DFT results

YSbS (P4/nmm) by DFT-r2SCAN -> average interband ε₂ between 800 and 2500 nm 4.1